First-principles data

When the etch step (*N)2HfF2 + HCl(g) → (*N)HfClF2 + *NH (HCl breaking the Hf-N back bond; once the site has reacted with 1 HF; Hf in place of the reacting Si atom; the site also has a dative bond to *NH; the site also has a dative bond to *NH2) on β-Si₃N₄(0001) with NH₂ and NH coverages of 6.0 and 6.0 nm⁻² (1.50 nm² surface cell) is calculated with r2SCAN+rVV10, the energy of the highest occupied state of the initial slab, referenced to vacuum is -4.73 eV and the lowest unoccupied level of the slab relative to the vacuum level before reaction is -0.75 eV.
We ran r2SCAN+rVV10 on the etch step (*Si)CF3 + F2(g) → *SiF + CF4(g) (F2 breaking the last C-Si back bond; once the site has reacted with 2 F2; C in place of the reacting Si atom) on F-Si(100) surface (2×1, 1 F on each dimer atom) (1.18 nm² surface cell) (remark: its k-points omit Γ, so the gap may be too wide; may include the relief of strain in an etched pit) and found that its highest occupied eigenvalue of the reacted slab, referenced to the vacuum level, with no gas-phase products present is -6.84 eV and its position of the slab's lowest empty electronic level after the step and loss of any gaseous product (vacuum level set to zero) is -5.28 eV.